{"formula": "BMe(SC(C)(C)C)(SC(C)C), 150 °C", "xc": "B3LYP-D3(BJ)", "reaction energy ΔE on oxide [eV]": -0.59}